First-principles data

LaYPd₄Sn₂ (#187) was studied in DFT (r2SCAN), where its resistivity at 300 K with current parallel to a equals 18 μΩ cm and its resistivity ρ_c at T = 300 K equals 53 μΩ cm. Within DFT (r2SCAN), SnNb₃S₆ (#182) is found to have a resistivity at 300 K with current parallel to a of 52 μΩ cm and a resistivity ρ_c at T = 300 K of 830 μΩ cm. Within DFT (r2SCAN), barium monosilicide (#63) is found to have a resistivity at 300 K with current parallel to a of 130 μΩ cm, an electrical resistivity along the b axis at 300 K of 160 μΩ cm and a resistivity ρ_c at T = 300 K of 34 μΩ cm. Within PBEsol+SOC, ScOsGe (#189) is found to have a resistivity at 300 K with current parallel to a of 530 μΩ cm and a resistivity ρ_c at T = 300 K of 37 μΩ cm. Within DFT (r2SCAN), Er₅Si₃ (#193) is found to have a resistivity at 300 K with current parallel to a of 110 μΩ cm and a resistivity ρ_c at T = 300 K of 120 μΩ cm. Fe₆AlGe (#123) was studied in DFT-PBEsol, where its resistivity at 300 K with current parallel to a equals 18 μΩ cm and its resistivity ρ_c at T = 300 K equals 18 μΩ cm. ScNiZn (Cmcm) was studied in DFT (r2SCAN), where its resistivity at 300 K with current parallel to a equals 12 μΩ cm, its electrical resistivity along the b axis at 300 K equals 23 μΩ cm and its resistivity ρ_c at T = 300 K equals 22 μΩ cm. Within DFT (r2SCAN), platinum monoboride (#164) is found to have a resistivity at 300 K with current parallel to a of 9.1 μΩ cm and a resistivity ρ_c at T = 300 K of 27 μΩ cm. Within DFT-PBEsol, Ti₅Ge₄ (#62) is found to have a resistivity at 300 K with current parallel to a of 120 μΩ cm, an electrical resistivity along the b axis at 300 K of 120 μΩ cm and a resistivity ρ_c at T = 300 K of 86 μΩ cm. IrAuSn₂ (#164) was studied in DFT (r2SCAN), where its resistivity at 300 K with current parallel to a equals 10 μΩ cm and its resistivity ρ_c at T = 300 K equals 32 μΩ cm. SrLaPd4In2 (P-6m2) was studied in DFT (r2SCAN), where its resistivity at 300 K with current parallel to a equals 13 μΩ cm and its resistivity ρ_c at T = 300 K equals 41 μΩ cm. Within PBEsol+SOC, D022 TaPd3 (I4/mmm) is found to have a resistivity at 300 K with current parallel to a of 9.2 μΩ cm and a resistivity ρ_c at T = 300 K of 12 μΩ cm. Within PBEsol+SOC, LaPt₂B (#180) is found to have a resistivity at 300 K with current parallel to a of 77 μΩ cm and a resistivity ρ_c at T = 300 K of 42 μΩ cm. hcp Ni (P63/mmc) was studied in DFT-PBEsol, where its resistivity at 300 K with current parallel to a equals 2.2 μΩ cm and its resistivity ρ_c at T = 300 K equals 2.7 μΩ cm. In the lab, Ni (Fm-3m) shows a resistivity of 6.84 μΩ cm (300 K, bulk). In the lab, Ni (fcc, Fm-3m) shows a resistivity of 6.84 μΩ cm (293 K). PtZn3 (I4/mmm) was studied in PBEsol+SOC, where its resistivity at 300 K with current parallel to a equals 9.1 μΩ cm and its resistivity ρ_c at T = 300 K equals 17 μΩ cm. SrSnP (P4/nmm) was studied in PBEsol+SOC, where its resistivity at 300 K with current parallel to a equals 26 μΩ cm and its resistivity ρ_c at T = 300 K equals 120 μΩ cm. Within DFT (r2SCAN), SrRu2B2 (I4/mmm) is found to have a resistivity at 300 K with current parallel to a of 41 μΩ cm and a resistivity ρ_c at T = 300 K of 330 μΩ cm. Within DFT (r2SCAN), NiCu₃ (#47) is found to have a resistivity at 300 K with current parallel to a of 3.1 μΩ cm, an electrical resistivity along the b axis at 300 K of 2.5 μΩ cm and a resistivity ρ_c at T = 300 K of 3.2 μΩ cm. Experimentally, Cu0.75Ni0.25 (alloy, Fm-3m) has a resistivity of 30.6 μΩ cm (polycrystal, 293 K, annealed, nominal composition). Within DFT (r2SCAN), SrCaNi₂In₄ (#38) is found to have a resistivity at 300 K with current parallel to a of 14 μΩ cm, an electrical resistivity along the b axis at 300 K of 19 μΩ cm and a resistivity ρ_c at T = 300 K of 32 μΩ cm. Ti₅P₃ (#62) was studied in DFT-PBEsol, where its resistivity at 300 K with current parallel to a equals 230 μΩ cm, its electrical resistivity along the b axis at 300 K equals 150 μΩ cm and its resistivity ρ_c at T = 300 K equals 190 μΩ cm. Within DFT (r2SCAN), Ti3Mo3Ge2Si (P-62m) is found to have a resistivity at 300 K with current parallel to a of 200 μΩ cm and a resistivity ρ_c at T = 300 K of 60 μΩ cm. Within DFT-PBEsol, Y2FeRu3 (R-3m) is found to have a resistivity at 300 K with current parallel to a of 40 μΩ cm and a resistivity ρ_c at T = 300 K of 60 μΩ cm. Within DFT (r2SCAN), SrIrGa6 (P4/mmm) is found to have a resistivity at 300 K with current parallel to a of 19 μΩ cm and a resistivity ρ_c at T = 300 K of 37 μΩ cm. Within PBEsol+SOC, Y₃PdPt₂In₃ (#189) is found to have a resistivity at 300 K with current parallel to a of 62 μΩ cm and a resistivity ρ_c at T = 300 K of 23 μΩ cm. Within DFT (r2SCAN), Pt₅PbSi (#123) is found to have a resistivity at 300 K with current parallel to a of 25 μΩ cm and a resistivity ρ_c at T = 300 K of 19 μΩ cm. Sc₂MgIr₄Ga (#123) was studied in DFT (r2SCAN), where its resistivity at 300 K with current parallel to a equals 6.1 μΩ cm and its resistivity ρ_c at T = 300 K equals 6.1 μΩ cm. Within DFT (r2SCAN), LaNi₂Si₂ (#139) is found to have a resistivity at 300 K with current parallel to a of 33 μΩ cm and a resistivity ρ_c at T = 300 K of 19 μΩ cm. YMgAlGe₂ (#156) was studied in DFT (r2SCAN), where its resistivity at 300 K with current parallel to a equals 54 μΩ cm and its resistivity ρ_c at T = 300 K equals 88 μΩ cm. Within DFT (r2SCAN), Ca₃PtAl₃Ge₂ (#189) is found to have a resistivity at 300 K with current parallel to a of 28 μΩ cm and a resistivity ρ_c at T = 300 K of 38 μΩ cm. Within DFT (r2SCAN), SrRh₂Sn₂ (#129) is found to have a resistivity at 300 K with current parallel to a of 28 μΩ cm and a resistivity ρ_c at T = 300 K of 86 μΩ cm. NdRhSi2 (Cmcm) was studied in DFT (r2SCAN), where its resistivity at 300 K with current parallel to a equals 28 μΩ cm, its electrical resistivity along the b axis at 300 K equals 90 μΩ cm and its resistivity ρ_c at T = 300 K equals 21 μΩ cm. SrIr₂In₂ (#139) was studied in PBEsol+SOC, where its resistivity at 300 K with current parallel to a equals 30 μΩ cm and its resistivity ρ_c at T = 300 K equals 16 μΩ cm.